| Compound | Theory | Remark | Log10 of an upper bound on the high-pressure rate constant in s⁻¹ (200 °C) | Log10 of an upper bound on the high-pressure rate constant in s⁻¹ (300 °C) | Log10 of an upper bound on the high-pressure rate constant in s⁻¹ (400 °C) |
|---|---|---|---|---|---|
| gas-phase reaction VOF3 → VOF2 + F | a collision-limit estimate on PBE0-D3(BJ) | not checked against measurements | -33.6 | -24.7 | -18.4 |